Relaxed structures from a DFT study of Hf on W's site at the 1/2⟨111⟩ screw dislocation in W (Im-3m)

They can include metastable forms and reference structures, such as a clean host or a free molecule. Learned potentials proposed many of the starting structures, and made any amorphous part.

The defect in the dipole's cell (HfW692), relaxed in PBEsol with the first 510 atoms held:
693
Lattice="27.0911 -24.573 1.3645 27.0911 24.573 -1.3645 0 0 8.1959" pbc="T T T"
W 27.739 21.22 -1.048
W 14.846 12.286 -0.56
W 38.057 12.286 -0.622
W 18.725 10.058 -0.394
W 34.188 10.056 -0.444
W 18.725 14.513 -0.394
W 34.188 14.516 -0.444
W 18.73 5.598 -0.292
W 22.596 7.825 -0.271
W 30.321 7.82 -0.297
W 26.46 10.053 -0.285
W 22.595 12.285 -0.315
W 30.324 12.285 -0.341
W 26.46 14.517 -0.285
W 22.596 16.746 -0.27
W 30.321 16.75 -0.297
W 30.312 3.35 -0.165
W 26.457 5.587 -0.202
W 26.457 18.983 -0.201
W 30.312 21.222 -0.164
W 18.73 1.13 -0.056
W 9.648 3.382 -0.082
W 22.593 3.359 -0.137
W 44.512 5.593 -0.102
W 26.447 1.117 -0.048
W 26.448 23.455 -0.047
W 40.648 3.377 0.072
W 9.663 7.834 0.073
W 18.719 -3.354 0.215
W 34.16 -3.37 0.227
W 14.889 -1.138 0.218
W 38.027 -1.144 0.23
W 40.638 7.83 0.151
W 47.11 -3.366 0.29
W 13.558 5.616 0.33
W 13.552 10.061 0.293
W 4.501 -1.111 0.377
W 43.255 -1.134 0.372
W 50.966 -1.122 0.412
W 36.764 5.599 0.416
W 36.767 10.057 0.356
W 36.767 14.515 0.355
W 14.84 -5.6 0.491
W 8.349 1.134 0.536
W 47.103 1.11 0.531
W 17.436 7.83 0.506
W 32.897 7.823 0.546
W 17.432 12.285 0.46
W 32.9 12.285 0.502
W 32.897 16.749 0.546
W 38.052 -10.062 0.614
W 38.046 -5.617 0.577
W 21.306 10.056 0.584
W 29.036 10.053 0.603
W 25.172 12.285 0.616
W 21.306 14.514 0.584
W 29.035 14.518 0.603
W 13.577 1.143 0.677
W 36.715 1.137 0.689
W 17.444 3.369 0.681
W 32.885 3.353 0.693
W 21.307 5.595 0.679
W 29.031 5.586 0.688
W 25.172 7.822 0.658
W 25.172 16.748 0.659
W 21.307 18.976 0.68
W 29.031 18.985 0.689
W 10.966 -7.831 0.756
W 41.941 -7.835 0.835
W 10.956 -3.378 0.835
W 25.167 3.355 0.781
W 43.236 3.365 0.773
W 25.166 21.217 0.783
W 21.302 1.125 0.865
W 29.02 1.113 0.852
W 8.365 5.604 0.854
W 43.219 7.826 0.924
W 7.092 -5.594 1.009
W 41.956 -3.383 0.989
W 17.446 -1.116 1.026
W 25.157 -1.118 0.955
W 32.874 -1.131 0.963
W 45.821 -5.601 1.074
W 39.346 1.143 1.141
W 12.257 3.415 1.137
W 39.347 5.603 1.138
W 12.257 7.837 1.137
W 39.348 10.059 1.138
W 49.684 -3.36 1.23
W 7.067 -1.116 1.246
W 17.422 -5.593 1.263
W 36.739 -3.383 1.285
W 45.821 -1.131 1.311
W 16.141 10.059 1.327
W 35.477 12.286 1.317
W 16.141 14.512 1.328
W 36.754 -7.834 1.438
W 13.556 -3.378 1.437
W 3.211 1.126 1.408
W 49.675 1.114 1.422
W 16.149 5.603 1.419
W 35.477 7.826 1.351
W 35.476 16.746 1.351
W 13.547 -12.287 1.528
W 13.547 -7.831 1.515
W 35.459 3.365 1.501
W 20.017 7.828 1.501
W 23.884 10.054 1.53
W 31.611 10.053 1.461
W 20.015 12.285 1.454
W 27.748 12.285 1.518
W 23.884 14.516 1.531
W 31.611 14.518 1.461
W 20.017 16.743 1.502
W 10.935 1.141 1.594
W 41.98 1.137 1.584
W 7.069 3.37 1.591
W 45.81 3.354 1.582
W 23.882 5.591 1.617
W 31.605 5.588 1.551
W 27.747 7.82 1.56
W 27.747 16.75 1.561
W 23.882 18.98 1.618
W 31.605 18.983 1.552
W 40.643 -10.062 1.658
W 40.648 -5.617 1.696
W 16.163 1.133 1.737
W 31.592 1.111 1.744
W 20.019 3.365 1.655
W 27.739 3.351 1.683
W 27.739 21.22 1.684
W 9.673 -5.6 1.781
W 23.876 1.121 1.778
W 27.728 -23.452 1.859
W 44.527 -7.831 1.871
W 20.012 -1.111 1.896
W 27.729 -1.121 1.861
W 35.441 -1.134 1.903
W 10.956 5.617 1.943
W 41.931 5.599 1.859
W 41.928 10.058 1.919
W 44.535 -3.37 2.048
W 40.669 -1.142 2.046
W 5.793 -3.355 2.058
W 16.145 -3.365 2.138
W 9.624 -1.138 2.056
W 38.057 7.83 2.124
W 38.057 12.286 2.11
W 35.455 -5.603 2.22
W 1.929 -1.114 2.218
W 48.393 -1.127 2.232
W 38.048 3.378 2.202
W 14.85 7.834 2.201
W 14.846 12.286 2.172
W 16.128 -7.826 2.288
W 5.783 1.13 2.329
W 52.247 1.117 2.321
W 18.725 10.058 2.338
W 34.188 10.056 2.288
W 18.725 14.513 2.338
W 34.188 14.516 2.288
W 44.537 1.116 2.394
W 14.865 3.382 2.354
W 18.73 5.598 2.44
W 34.182 5.592 2.377
W 30.321 7.82 2.435
W 26.46 10.053 2.447
W 22.595 12.285 2.417
W 30.324 12.285 2.391
W 26.46 14.517 2.447
W 30.321 16.75 2.435
W 39.348 -12.287 2.501
W 12.256 -10.059 2.502
W 39.347 -7.838 2.502
W 12.257 -5.603 2.502
W 39.347 -3.416 2.502
W 12.258 -1.144 2.499
W 26.457 5.587 2.53
W 22.596 7.825 2.461
W 22.596 16.746 2.462
W 26.457 18.983 2.531
W 34.158 1.115 2.613
W 9.648 3.382 2.65
W 22.593 3.359 2.595
W 30.312 3.35 2.567
W 44.512 5.593 2.63
W 30.312 21.222 2.568
W 18.73 1.13 2.676
W 26.447 1.117 2.684
W 26.448 23.455 2.685
W 43.239 -5.604 2.786
W 22.584 -1.114 2.787
W 30.302 -1.126 2.774
W 40.648 3.377 2.804
W 9.663 7.834 2.805
W 8.368 -3.366 2.867
W 18.719 -3.354 2.947
W 40.638 7.83 2.883
W 34.16 -3.37 2.959
W 47.11 -3.366 3.022
W 14.889 -1.138 2.95
W 38.027 -1.144 2.962
W 13.552 10.061 3.025
W 4.501 -1.111 3.109
W 43.255 -1.134 3.104
W 50.966 -1.122 3.144
W 13.558 5.616 3.062
W 36.764 5.599 3.148
W 36.767 10.057 3.088
W 36.767 14.515 3.087
W 14.84 -5.6 3.223
W 17.436 7.83 3.238
W 17.432 12.285 3.192
W 32.9 12.285 3.234
W 38.052 -14.512 3.345
W 14.837 -10.058 3.283
W 38.052 -10.062 3.346
W 38.046 -5.617 3.309
W 8.349 1.134 3.268
W 47.103 1.11 3.263
W 32.897 7.823 3.278
W 21.306 10.056 3.316
W 29.036 10.053 3.335
W 25.172 12.285 3.348
W 21.306 14.514 3.316
W 29.035 14.518 3.335
W 32.897 16.749 3.278
W 13.577 1.143 3.409
W 36.715 1.138 3.421
W 17.444 3.369 3.413
W 32.885 3.353 3.425
W 21.307 5.595 3.411
W 29.031 5.586 3.42
W 25.172 7.822 3.39
W 25.172 16.748 3.391
W 21.307 18.976 3.412
W 29.031 18.985 3.421
W 10.966 -7.831 3.488
W 25.167 3.355 3.513
W 43.236 3.365 3.505
W 25.166 21.217 3.515
W 41.941 -7.835 3.567
W 10.956 -3.378 3.567
W 21.302 1.125 3.597
W 29.02 1.113 3.584
W 8.365 5.604 3.586
W 7.092 -5.594 3.741
W 41.956 -3.383 3.721
W 25.157 -1.118 3.687
W 32.874 -1.131 3.695
W 43.219 7.826 3.656
W 45.821 -5.601 3.806
W 17.446 -1.116 3.758
W 39.346 1.143 3.873
W 12.257 3.415 3.869
W 39.347 5.603 3.87
W 12.257 7.837 3.869
W 39.348 10.059 3.87
W 17.422 -5.593 3.995
W 36.739 -3.383 4.017
W 49.684 -3.36 3.962
W 7.067 -1.116 3.978
W 45.821 -1.131 4.042
W 35.477 12.286 4.049
W 3.211 1.126 4.14
W 35.477 7.826 4.083
W 16.141 10.059 4.059
W 16.141 14.512 4.06
W 35.476 16.746 4.083
W 13.547 -7.831 4.247
W 36.754 -7.834 4.17
W 13.556 -3.378 4.169
W 49.675 1.114 4.154
W 35.459 3.365 4.233
W 16.149 5.603 4.151
W 20.017 7.828 4.233
W 31.611 10.053 4.193
W 20.015 12.285 4.186
W 31.611 14.518 4.193
W 20.017 16.743 4.234
W 13.547 -12.287 4.26
W 10.935 1.141 4.326
W 41.98 1.137 4.316
W 7.069 3.37 4.323
W 45.811 3.354 4.314
W 23.882 5.591 4.349
W 31.605 5.588 4.283
W 27.747 7.82 4.292
W 23.884 10.054 4.262
W 27.748 12.285 4.25
W 23.884 14.516 4.263
W 27.747 16.75 4.293
W 31.605 18.983 4.283
W 40.643 -10.062 4.39
W 40.648 -5.617 4.428
W 20.019 3.365 4.387
W 27.739 3.351 4.415
W 23.882 18.98 4.35
W 27.739 21.22 4.416
W 9.673 -5.6 4.513
W 16.163 1.133 4.469
W 23.876 1.121 4.51
W 31.592 1.111 4.475
W 27.728 -23.452 4.591
W 44.527 -7.831 4.603
W 20.012 -1.111 4.628
W 27.729 -1.121 4.593
W 35.441 -1.134 4.635
W 41.931 5.599 4.591
W 10.956 5.617 4.675
W 41.928 10.058 4.651
W 5.793 -3.355 4.79
W 44.535 -3.37 4.78
W 9.624 -1.138 4.788
W 40.669 -1.142 4.778
W 38.057 12.286 4.842
W 16.145 -3.365 4.87
W 38.048 3.378 4.934
W 14.85 7.834 4.933
W 38.057 7.83 4.856
W 14.846 12.286 4.904
W 16.128 -7.827 5.02
W 35.455 -5.603 4.952
W 1.929 -1.114 4.95
W 48.393 -1.127 4.964
W 34.188 10.056 5.02
W 34.188 14.516 5.02
W 5.783 1.13 5.061
W 44.537 1.116 5.126
W 52.247 1.117 5.053
W 14.865 3.382 5.086
W 34.182 5.592 5.109
W 18.725 10.058 5.07
W 22.595 12.285 5.149
W 30.324 12.285 5.123
W 18.725 14.513 5.07
W 39.348 -12.287 5.233
W 12.256 -10.059 5.234
W 39.347 -7.838 5.234
W 12.257 -5.603 5.234
W 39.347 -3.416 5.234
W 12.258 -1.144 5.231
W 18.73 5.598 5.172
W 22.596 7.825 5.193
W 30.321 7.82 5.167
W 26.46 10.053 5.179
W 26.46 14.517 5.179
W 22.596 16.746 5.194
W 30.321 16.75 5.167
W 34.158 1.115 5.345
W 22.593 3.359 5.327
W 30.312 3.35 5.299
W 26.457 5.587 5.262
W 26.457 18.983 5.263
W 30.312 21.222 5.3
W 18.73 1.13 5.408
W 26.447 1.117 5.416
W 9.648 3.382 5.382
W 44.512 5.593 5.362
W 26.448 23.455 5.417
W 43.239 -5.604 5.518
W 22.584 -1.114 5.519
W 30.302 -1.126 5.506
W 40.648 3.377 5.536
W 9.663 7.834 5.537
W 8.368 -3.366 5.599
W 40.638 7.83 5.615
W 18.719 -3.354 5.679
W 34.16 -3.37 5.691
W 14.889 -1.138 5.682
W 38.027 -1.144 5.694
W 47.11 -3.366 5.754
W 4.501 -1.111 5.841
W 43.255 -1.134 5.836
W 13.558 5.616 5.794
W 13.552 10.061 5.757
W 36.767 10.057 5.819
W 36.767 14.515 5.819
W 50.966 -1.122 5.876
W 36.764 5.599 5.88
W 17.432 12.285 5.924
W 14.837 -10.058 6.015
W 14.84 -5.6 5.955
W 38.046 -5.617 6.041
W 8.349 1.134 6
W 47.103 1.11 5.995
W 17.436 7.83 5.97
W 32.897 7.823 6.01
W 21.306 10.056 6.048
W 32.9 12.285 5.966
W 21.306 14.514 6.048
W 32.897 16.749 6.01
W 38.052 -14.512 6.077
W 38.052 -10.062 6.078
W 13.577 1.143 6.141
W 17.444 3.369 6.145
W 21.307 5.595 6.143
W 25.172 7.822 6.122
W 29.036 10.053 6.067
W 25.172 12.285 6.08
W 29.035 14.518 6.067
W 25.172 16.748 6.123
W 21.307 18.976 6.144
W 10.966 -7.831 6.22
W 36.715 1.138 6.153
W 25.167 3.355 6.245
W 32.885 3.353 6.157
W 43.236 3.365 6.237
W 29.031 5.586 6.152
W 29.031 18.985 6.153
W 25.166 21.217 6.247
W 41.941 -7.835 6.299
W 10.956 -3.378 6.299
W 21.302 1.125 6.329
W 29.02 1.113 6.316
W 8.365 5.604 6.318
W 25.157 -1.118 6.419
W 32.874 -1.131 6.427
W 43.219 7.826 6.388
W 7.092 -5.594 6.473
W 45.821 -5.601 6.538
W 41.956 -3.383 6.453
W 17.446 -1.116 6.49
W 39.346 1.143 6.604
W 12.257 3.415 6.601
W 39.347 5.603 6.602
W 12.257 7.837 6.601
W 39.348 10.059 6.602
W 17.422 -5.593 6.727
W 36.739 -3.383 6.749
W 49.684 -3.36 6.693
W 7.067 -1.116 6.71
W 45.821 -1.131 6.774
W 35.477 7.826 6.815
W 16.141 10.059 6.791
W 35.477 12.286 6.781
W 16.141 14.512 6.792
W 35.476 16.746 6.815
W 36.754 -7.834 6.902
W 13.556 -3.378 6.901
W 3.211 1.126 6.872
W 49.675 1.114 6.886
W 16.149 5.603 6.883
W 31.611 10.053 6.925
W 20.015 12.285 6.918
W 31.611 14.518 6.926
W 13.547 -12.287 6.992
W 13.547 -7.831 6.979
W 41.98 1.137 7.048
W 35.459 3.365 6.965
W 45.81 3.354 7.046
W 31.605 5.588 7.015
W 20.017 7.828 6.965
W 27.747 7.82 7.024
W 23.884 10.054 6.994
W 27.748 12.285 6.982
W 23.884 14.516 6.995
W 20.017 16.743 6.966
W 27.747 16.75 7.025
W 31.605 18.983 7.016
W 40.643 -10.062 7.122
W 10.935 1.141 7.058
W 7.069 3.37 7.055
W 20.019 3.365 7.119
W 27.739 3.351 7.147
W 23.882 5.591 7.081
W 23.882 18.98 7.082
W 9.673 -5.6 7.245
W 40.648 -5.617 7.16
W 16.163 1.133 7.201
W 23.876 1.121 7.242
W 31.592 1.111 7.208
W 27.728 -23.452 7.323
W 44.527 -7.831 7.335
W 27.729 -1.121 7.325
W 41.931 5.599 7.323
W 20.012 -1.111 7.36
W 35.441 -1.134 7.367
W 10.956 5.617 7.407
W 41.928 10.058 7.383
W 5.793 -3.355 7.522
W 44.535 -3.37 7.512
W 9.624 -1.138 7.52
W 40.669 -1.142 7.51
W 16.145 -3.365 7.602
W 38.057 7.83 7.588
W 35.455 -5.603 7.684
W 1.929 -1.114 7.682
W 48.393 -1.127 7.696
W 38.048 3.378 7.666
W 14.85 7.834 7.665
W 16.128 -7.827 7.752
W 5.783 1.13 7.793
W 52.247 1.117 7.785
W 14.865 3.382 7.819
W 34.182 5.592 7.841
W 44.537 1.116 7.858
W 39.348 -12.287 7.966
W 12.256 -10.059 7.966
W 39.347 -7.838 7.966
W 12.257 -5.603 7.966
W 39.347 -3.416 7.966
W 12.258 -1.144 7.963
W 34.158 1.115 8.077
W 43.239 -5.604 8.25
W 30.302 -1.126 8.238
W 8.368 -3.366 8.331
W 22.584 -1.114 8.251
W 14.837 -10.058 8.748
W 38.052 -14.512 8.809
W 4.495 3.363 0.618
W 47.089 5.588 0.723
W 29.012 -3.358 1.045
W 25.146 -18.988 1.107
W 25.146 -5.584 1.108
W 21.292 -3.35 1.072
W 32.875 -18.974 1.199
W 21.28 -16.754 1.203
W 29.01 -16.748 1.18
W 25.14 -14.524 1.187
W 21.277 -12.286 1.25
W 29.017 -12.286 1.218
W 25.14 -10.047 1.187
W 21.28 -7.818 1.204
W 29.01 -7.824 1.18
W 32.875 -5.598 1.2
W 32.883 -14.515 1.3
W 32.883 -10.058 1.3
W 17.414 -14.517 1.351
W 17.415 -10.056 1.351
W 36.76 -12.287 1.468
W 23.865 -21.222 1.955
W 27.722 -18.983 2.021
W 27.723 -5.589 2.022
W 23.865 -3.35 1.956
W 31.586 -3.364 1.984
W 23.854 -16.758 2.074
W 31.589 -16.746 2.138
W 27.738 -14.548 2.095
W 23.819 -12.286 2.11
W 27.737 -10.024 2.095
W 23.854 -7.814 2.074
W 31.589 -7.827 2.139
W 19.998 -5.587 2.088
W 19.99 -14.519 2.178
W 31.598 -12.286 2.181
W 19.991 -10.053 2.178
W 35.465 -14.513 2.311
W 16.125 -12.286 2.322
W 35.466 -10.06 2.312
W 48.382 3.349 2.438
W 26.438 -21.219 2.856
W 26.438 -3.354 2.858
W 22.572 -18.987 2.95
W 30.297 -18.978 2.959
W 26.433 -16.758 2.98
W 22.56 -14.523 3.036
Hf 26.432 -12.286 3.023
W 22.56 -10.049 3.036
W 26.433 -7.813 2.98
W 22.573 -5.585 2.951
W 30.298 -5.594 2.96
W 18.706 -16.75 3.093
W 34.17 -16.743 3.133
W 30.306 -14.52 3.055
W 18.702 -12.286 3.137
W 30.306 -10.052 3.055
W 18.706 -7.822 3.093
W 34.17 -7.83 3.134
W 34.174 -12.286 3.179
W 4.495 3.364 3.35
W 47.089 5.588 3.455
W 29.012 -21.215 3.774
W 25.147 -18.986 3.839
W 25.147 -5.585 3.84
W 29.012 -3.358 3.776
W 21.291 -3.349 3.803
W 32.875 -18.974 3.93
W 21.281 -16.753 3.935
W 29.013 -16.754 3.914
W 25.125 -14.549 3.935
W 25.125 -10.023 3.935
W 21.281 -7.819 3.936
W 29.013 -7.818 3.914
W 32.875 -5.598 3.931
W 32.882 -14.515 4.033
W 21.272 -12.286 3.985
W 29.045 -12.286 3.969
W 32.882 -10.058 4.033
W 17.414 -14.517 4.083
W 17.415 -10.056 4.083
W 36.761 -12.287 4.199
W 23.865 -21.222 4.686
W 23.865 -3.35 4.687
W 31.586 -3.364 4.716
W 27.723 -18.984 4.754
W 23.856 -16.753 4.808
W 27.724 -14.523 4.845
W 27.724 -10.048 4.845
W 23.857 -7.819 4.809
W 19.998 -5.587 4.819
W 27.723 -5.588 4.755
W 31.59 -16.747 4.87
W 19.989 -14.519 4.91
W 23.848 -12.286 4.857
W 31.591 -12.286 4.915
W 19.989 -10.053 4.911
W 31.59 -7.826 4.871
W 35.465 -14.513 5.043
W 35.466 -10.06 5.043
W 16.126 -12.286 5.054
W 48.383 3.35 5.17
W 26.437 -21.219 5.588
W 26.438 -3.354 5.59
W 22.571 -18.99 5.682
W 30.299 -18.98 5.692
W 26.435 -16.757 5.715
W 26.436 -7.814 5.715
W 22.571 -5.582 5.683
W 30.299 -5.593 5.693
W 18.706 -16.75 5.825
W 22.56 -14.521 5.771
W 30.305 -14.522 5.79
W 26.431 -12.286 5.792
W 22.56 -10.051 5.771
W 30.305 -10.05 5.791
W 18.706 -7.823 5.826
W 34.17 -16.743 5.865
W 18.7 -12.286 5.87
W 34.177 -12.286 5.91
W 34.17 -7.83 5.866
W 4.495 3.364 6.082
W 47.088 5.587 6.187
W 29.012 -21.216 6.506
W 29.012 -3.357 6.508
W 21.291 -3.35 6.535
W 25.146 -18.987 6.57
W 29.012 -16.752 6.644
W 29.012 -7.82 6.645
W 25.146 -5.585 6.571
W 32.876 -18.975 6.662
W 21.281 -16.754 6.666
W 25.138 -14.527 6.657
W 21.274 -12.286 6.715
W 29.021 -12.286 6.689
W 25.138 -10.044 6.657
W 21.281 -7.818 6.667
W 32.876 -5.597 6.663
W 17.414 -14.517 6.815
W 32.882 -14.514 6.763
W 17.414 -10.056 6.814
W 32.883 -10.059 6.763
W 36.76 -12.287 6.931
W 23.865 -21.223 7.419
W 31.586 -3.364 7.448
W 23.865 -3.349 7.42
W 27.723 -18.983 7.487
W 23.854 -16.757 7.539
W 23.855 -7.815 7.54
W 27.724 -5.589 7.488
W 31.589 -16.747 7.603
W 19.99 -14.519 7.643
W 27.726 -14.526 7.57
W 23.843 -12.286 7.583
W 31.596 -12.286 7.646
W 19.99 -10.053 7.644
W 27.726 -10.045 7.571
W 31.589 -7.826 7.604
W 19.997 -5.587 7.552
W 35.466 -14.513 7.775
W 16.125 -12.286 7.786
W 35.466 -10.059 7.776
W 48.382 3.35 7.902
W 26.438 -21.219 8.32
W 26.438 -3.354 8.321
W 22.571 -18.989 8.413
W 30.299 -18.981 8.424
W 26.43 -16.757 8.44
W 26.431 -12.286 8.45
W 26.43 -7.814 8.441
W 22.572 -5.583 8.414
W 30.3 -5.592 8.424
W 22.562 -14.525 8.497
W 30.307 -14.517 8.516
W 30.307 -10.055 8.516
W 22.562 -10.047 8.497
W 18.706 -16.75 8.557
W 34.17 -16.743 8.597
W 18.699 -12.286 8.602
W 34.176 -12.286 8.642
W 18.706 -7.823 8.557
W 34.169 -7.83 8.597
W 29.012 -21.215 9.239
